DFT results

Q: What does PBEsol give for a thin (100)-oriented layer of SnCo2Zr2 (~11 Å thick, indexed on the ordered crystal's axes, outermost Co replaced by Ir)?
A: The work function is 3.7 eV.

Q: What does r2SCAN give for a (1 0 1)-oriented surface of Pb2AlTi5 in I4/mcm (film thickness 4.6 Å)?
A: The work function is 4.0 eV.

Q: What does MS-PBEl give for a (0001)-oriented surface of SnAu2Mg4 in R-3m (film thickness 7.7 Å)?
A: The work function is 3.2 eV.

Task: estimate the r2SCAN result for a (1 0 0)-oriented surface of RuBaP in P4/nmm (film thickness 4.0 Å).
Answer: work function 3.5 eV

Task: estimate the LDA result for an isolated sheet of VHf2S4Te2 in C2/m (2L).
Answer: work function 5.6 eV

Task: estimate the AM05 result for the (110) surface of CaMgYZn in F-43m (10.4 Å film).
Answer: work function 2.5 eV

Q: What does PBEsol give for the (010) surface of WMo2Si6 in Fmmm (7.8 Å film)?
A: The work function is 4.5 eV.

Q: What does OFR2 give for a (1 0 0)-oriented surface of Cu2PdHf2 in P4/mbm (film thickness 6.8 Å)?
A: The work function is 3.8 eV.

Task: estimate the HSE06 result for a (1 1 0)-oriented surface of ordered Hf0.2Ti0.8C in I4/m (film thickness 9.8 Å).
Answer: work function 4.4 eV

Q: What does r2SCAN give for the (10-10) surface of CaZnIn in P-62m (18.8 Å film)?
A: The work function is 3.0 eV.

Q: What does PBEsol give for a (1 0 0)-oriented surface of ordered Ca3Ga0.5Al0.5 in I4/mmm (film thickness 7.9 Å)?
A: The work function is 3.0 eV.

Q: What does MS-B86bl give for a (100) film of LaAg4Al2 (about 10 Å thick (on the ordered crystal's own axes), with Au for the outermost Ag)?
A: The work function is 4.1 eV.

Q: What does PBEsol give for a (1 0 0)-oriented surface of Au4Pd2Ti in C2/m (film thickness 13.5 Å)?
A: The work function is 4.9 eV.

Q: What does LDA give for a thin (001)-oriented layer of GaInCa3 (approximately 8 Å in thickness, {110}-oriented with respect to the parent tetragonal axes)?
A: The work function is 3.4 eV.

Q: What does PBEsol give for the (10-10) surface of BaZrPd2Sb2 in P-3m1 (11.8 Å film)?
A: The work function is 4.2 eV.

Task: estimate the HSEsol result for a sheet of HfZrNbS6 in P312 (4 layers).
Answer: work function 5.5 eV